Calculated properties

Calculations on HfZrTaS₆ (space group R3, #146) with HSE06+D3(BJ) (remark: doubtful: it includes the strain energy of another functional's geometry) yield a formation energy of -1.59 eV per atom.
Calculations on InMnGaF6 (space group P312) with PBEsol+DMFT yield a largest lasting moment of a d shell in the paramagnet of 4.917 μB and a largest instantaneous moment of a d shell of 4.926 μB.
Calculations on titanite-type CaGe₂O₅ (space group C2/c, #15) (+2.4% (100) biaxial strain) with hybrid DFT (HSE06) yield a calculated smallest direct gap of 4.085 eV.
With PET-OMat-S (machine-learned potential), we obtain for ordered Mg₀.₂₅Hg₀.₇₅Se₀.₇₅Te₀.₂₅ (space group Amm2, #38) (remark: without LO-TO splitting) a highest zone-center phonon of 234 cm⁻¹.